Calculated properties

- Cr1 In1 O2 (space group No. 166): PBEsol+DMFT largest lasting moment of a d shell in the paramagnet 2.923 μB, largest instantaneous moment of a d shell 3.067 μB
- silver(III) fluoride (space group No. 62): SOGGA (remark: doubtful: it includes the strain energy of another functional's geometry) energy of formation -1.01 eV per atom
- Cd1 In2 Se1 Te3 (space group No. 1), Zr_In defect (site 1 of 2), 1 out of 10: AM05 (remark: doubtful: the moment doesn't fit the electron count, so bands are partly filled on this k-mesh) net spin moment of the cell 0.749 μB, largest spin moment on one atom 0.341 μB
- Ba1 In1 Pt1 Zn1 (space group No. 160), (11-20) surface plane, t_film = 4.5 Å: GGA-PBEsol calculated band gap 0.00 eV
- In1 S6 Ti3 (space group No. 148), (11-20) surface plane, t_film = 11.6 Å: r²SCAN work function 5.16 eV
- Ta3Nb5 (space group P4/mmm), (110) surface, 4.6 Å film: r²SCAN density of states within about 0.2 eV of the Fermi level 1.024 states/eV per atom
- TiMoReS6, neutral Mo-on-S antisite (next to 1 Re and 2 Ti) in a sheet, 27-atom cell: TASK density of states within about 0.4 eV of the Fermi level 0.116 states/eV per atom
- Au3 La2 Rh1 Zn4 (space group No. 115), neutral V_Au defect (5-fold site), periodic cell with 30 atoms: r²SCAN+SOC density of states within about 0.4 eV of the Fermi level 0.573 states/eV per atom